Computed values

At the r2SCAN on r2SCAN+rVV10 geometries level, a C atom (in C3H7Si; bonded to 2 H and 2 C) of reacted Si(nPr)Cl3 (split into C3H7Si (on W) and 3 × Cl (on W)) on bare (110)-oriented tungsten surface (surface coverage 0.88 nm⁻²) (remark: other products may be lower; a charge-transfer final state, so the main line may lie higher) shows a net Bader charge of the core-ionized carbon atom, core-hole charge included of -1.05 e and an adsorbate's uptake of Bader electrons in response to core ionisation (overstates the charge transfer) of 0.69.